Computed values

Y4Si3Ge [Cm] / revTPSS (remark: doubtful: it includes the strain energy of another functional's geometry) / energy of mixing ΔE_mix (reference states: YSi and YGe, both in space group Cmcm) 3.756 meV atom⁻¹